{"formula": "KNaI2", "sg": "R-3m", "xc": "mBJ", "calculated largest spacing between adjacent energy levels near the Fermi level [eV]": 5.753, "calculated occupied-unoccupied gap [eV]": 5.753}